First-principles data

HISS run on As dangling bond (backed by two Ga and one Al) with S in place of the As near the interface of Al2O3 on As-terminated GaAs(001), in the GaAs layer, 1.0 Å from its lower arsenic-terminated (001) boundary with Al2O3 (interface 2) (remark: one site in one model; shallow levels aren't counted; the carrier is trapped on other atoms nearby) finished: stable charge with the Fermi level at the VBM of GaAs = 2 e, stable charge with the Fermi level at the CBM of GaAs = 0.00 e